First-principles data

With r²SCAN, we obtain for BaLa$_2$Pt (space group No. 166) a lattice constant a of 4.313 Å and a lattice constant c of 31.23 Å.